DFT results

fluorinated anatase TiO2(001), with 4.7 terminal F per nm², etch step HCl(g) → Cl (on 1 Ti) + H (on 1 O) (HCl splitting its H-Cl bond, starting over Ti and O), periodic surface cell, 1.28 nm² in area | ωB97M-V//r2SCAN+rVV10 (remark: not checked against measurements; other bonds change too) | reaction energy ΔE for the same dissociation step (most stable product found relative to the isolated reactants, possibly bonded differently than in the equation) -0.70 eV